First-principles data

Compound; Space group; Method; D(E) averaged from about 0.2 eV below to about 0.2 eV above EF [states/eV per atom]; Polycrystalline shear modulus in the Voigt-Reuss-Hill approximation [GPa]; VRH Young's modulus [GPa]; Elastic stiffness coefficient c11 [GPa]; Elastic stiffness coefficient c12 [GPa]; Elastic stiffness coefficient c44 [GPa]
Lu4NO3; Pm-3m, no. 221; DFT-PBEsol; 0.301; 105.3; 262.2; 380.4; 66.98; 80.25